Computed values

Crystal, Space group, System, Functional, Result
C9H8O4S, "P-1, triclinic", "fluorine atom occupying an oxygen lattice site (F_O), site 2i at 0.24 0.61 0.89, in equilibrium with the phases into which the crystal would decompose", r²SCAN+rVV10 with HSE06 band edges, formation energy with Fermi level in mid gap 2.18 eV
HfZrO4, Pc, "F on O's site next to Sc on Hf's site, an ordered alloy", HSE06 hybrid DFT, binding energy (positive if they attract) (Fermi level at mid-gap) 0.47 eV; binding energy (positive if they attract) (Fermi level at the conduction band's bottom) 0.09 eV; binding energy (positive if they attract) (between neutral defects) 5.01 eV